First-principles data

With r2SCAN, we obtain for BaMnNi3ZnGaGeAs (P4/nmm) a shear modulus μ of 23 GPa and an E-modulus of 63 GPa.
Calculations on MnVO3 (P-1) with r²SCAN+U yield a shear modulus μ of 66 GPa and an E-modulus of 174 GPa.
With r²SCAN+rVV10, we obtain for Ba4As2Te (Pnma) a shear modulus μ of 15 GPa and an E-modulus of 38 GPa.
Calculations on Ti4Mn4AlH2 (Cmcm) with r2SCAN yield a shear modulus μ of 56 GPa and an E-modulus of 133 GPa.
Calculations on rhombohedral Hg2NiRuY2Zn6 (R3m, #160) with r2SCAN yield a shear modulus μ of 43.4 GPa and an E-modulus of 115 GPa.
Calculations on hexagonal C2ThV (P63/mmc, #194) with r2SCAN yield a shear modulus μ of 131 GPa and an E-modulus of 323 GPa.
Calculations on rhombohedral MoO6VY2 (R3, #146) with r²SCAN+U yield a shear modulus μ of 55 GPa and an E-modulus of 148 GPa.
Calculations on beta′-MoO3 (P21/c) with r²SCAN+U yield a shear modulus μ of 41.9 GPa and an E-modulus of 90 GPa.
With r2SCAN, we obtain for orthorhombic HfMnP (Pnma, #62) a shear modulus μ of 119 GPa and an E-modulus of 292 GPa.
Calculations on tetragonal Co4Ga8Rh (P4/mmm, #123) with r2SCAN yield a shear modulus μ of 70 GPa and an E-modulus of 178 GPa.
With r2SCAN, we obtain for tetragonal IrMn2 (I41/amd, #141) a shear modulus μ of 105 GPa and an E-modulus of 259 GPa.
Calculations on monoclinic KO9OsSr2Ti2 (P21/m, #11) with r²SCAN+U yield a shear modulus μ of 114 GPa and an E-modulus of 284 GPa.
Calculations on tetragonal CoCrF7 (I-4, #82) with r²SCAN+U+rVV10 yield a shear modulus μ of 32 GPa and an E-modulus of 79 GPa.
Calculations on rhombohedral Ba6Ir5Ni5O30Rb4 (R-3m, #166) with r2SCAN yield a shear modulus μ of 38 GPa and an E-modulus of 100 GPa.
Calculations on Nb5Fe3 (P4/mmm) with r2SCAN yield a shear modulus μ of 52 GPa and an E-modulus of 142 GPa.
Calculations on monoclinic Bi2In (C2/m, #12) with r²SCAN+rVV10 yield a shear modulus μ of 10 GPa and an E-modulus of 27 GPa.
Calculations on Zr2FeN (P63/mmc) with PBEsol yield a shear modulus μ of 80 GPa and an E-modulus of 208 GPa.
Calculations on tetragonal As2Ir2Sr (I4/mmm, #139) with r2SCAN yield a shear modulus μ of 30 GPa and an E-modulus of 81.8 GPa.
With r2SCAN, we obtain for tetragonal CuO2Y (P4/mmm, #123) a shear modulus μ of 59 GPa and an E-modulus of 158 GPa.
Calculations on Zr6CO8Se2 (P-3m1) with r²SCAN+rVV10 yield a shear modulus μ of 51 GPa and an E-modulus of 130 GPa.
Calculations on monoclinic BiFeO6Sr2 (P21/c, #14) with r²SCAN+U yield a shear modulus μ of 72 GPa and an E-modulus of 185 GPa.
Calculations on hexagonal Fe3GeScZr (P63mc, #186) with r2SCAN yield a shear modulus μ of 83 GPa and an E-modulus of 204 GPa.
Calculations on orthorhombic Ac2Cu2O5 (Pbam, #55) with r²SCAN+U yield a shear modulus μ of 66 GPa and an E-modulus of 170 GPa.
Calculations on tetragonal Fe3MnV4 (P4/mmm, #123) with r2SCAN yield a shear modulus μ of 93 GPa and an E-modulus of 224 GPa.
Calculations on Mg2Co2H (P4/mmm) with r2SCAN yield a shear modulus μ of 63 GPa and an E-modulus of 152 GPa.
Calculations on tetragonal Fe2NiPt (P4/mmm, #123) with r2SCAN yield a shear modulus μ of 84 GPa and an E-modulus of 221 GPa.
With PBEsol, we obtain for rhombohedral KO24Sr7Ta2V6 (R-3m, #166) a shear modulus μ of 116 GPa and an E-modulus of 289 GPa.
Calculations on tetragonal O6Re2Ru (P42/mnm, #136) with r2SCAN yield a shear modulus μ of 119 GPa and an E-modulus of 316 GPa.
With r2SCAN, we obtain for orthorhombic O4SiV2 (Imma, #74) a shear modulus μ of 88 GPa and an E-modulus of 229 GPa.
With r2SCAN, we obtain for ZnAl2S4 (P21) a shear modulus μ of 13 GPa and an E-modulus of 32 GPa.
With r2SCAN, we obtain for GaNbO4 (C2/m) a shear modulus μ of 67 GPa and an E-modulus of 180 GPa.
Calculations on tetragonal CdS4Y2 (I-4m2, #119) with r2SCAN yield a shear modulus μ of 35 GPa and an E-modulus of 91 GPa.